Calculated properties

Task: estimate the r2SCAN+rVV10 result for BaGdCuSeS₂ in Cmcm.
Answer: d_NN(Cu–S) 2.32 Å, d_NN(Cu–Se) 2.50 Å, d_NN(Gd–S) 2.79 Å and d_NN(Ba–Se) 3.21 Å

Task: estimate the r2SCAN result for Zr₃Ru₄Ga in P4/mmm.
Answer: ρλ along the worst axis 28.2 ×10⁻¹⁶ Ω m²